First-principles data

compound  system  theory  remark  (+1/0) charge transition level above the VBM of amorphous In₂O₃ [eV]
V_O with 2 added Cl near the a-HfO₂/a-In₂O₃ interface  at a depth of 0.6 Å in amorphous In₂O₃ from interface 1  HSE06  one site in one model; a metastable level; includes a wider rearrangement of the stack; this method missed its lab check  1.04